First-principles data

compound, symmetry, case, theory, remark, result
Ti3Hf3C4Si2, P3m1, -, PBEsol, -, density of states within about 0.4 eV of the Fermi level 0.282 states/eV per atom
Ti-Ta-Nb-Co compound TiTaNbCo9, P4mm, -, LDA, -, density of states within about 0.4 eV of the Fermi level 1.224 states/eV per atom
Nb7MoN8, Pmm2, +1.6% biaxial strain in the (010) plane, PBEsol, -, "density of states within about 0.4 eV of the Fermi level 0.255 states/eV per atom; energy relative to the unstrained cell 11.47 meV/atom; mean in-plane stress, positive in tension 10.98 GPa"
indium silver oxide (InAgO), Cmme, -, PBEsol, -, density of states within about 0.4 eV of the Fermi level 0.137 states/eV per atom
Mo6SbSe8, R-3, -, PW91, -, density of states within about 0.4 eV of the Fermi level 0.404 states/eV per atom
cadmium zinc oxide (Cd5ZnO6), P-6m2, -, PBE, doubtful, density of states within about 0.4 eV of the Fermi level 0.044 states/eV per atom
niobium molybdenum silicide (NbMoSi4), Cmme, -, r2SCAN, -, density of states within about 0.4 eV of the Fermi level 0.259 states/eV per atom
Zr4Nb2C3N3, P-3m1, "P-3m1 configuration, 33% heteroatomic pairs", TPSS, -, density of states within about 0.4 eV of the Fermi level 0.292 states/eV per atom
vanadium molybdenum nitride (VMoN2), P-3m1, -, PBE, -, density of states within about 0.4 eV of the Fermi level 0.456 states/eV per atom
Mg10GeBi, C2, at 3 GPa, r2SCAN+D3(BJ), -, density of states within about 0.4 eV of the Fermi level 0.408 states/eV per atom
vanadium niobium oxide (VNbO4), P2_1, NM calculation, LDA, -, density of states within about 0.4 eV of the Fermi level 0.740 states/eV per atom
V3AlC2, P63/mmc, -, optB88-vdW, -, density of states within about 0.4 eV of the Fermi level 0.517 states/eV per atom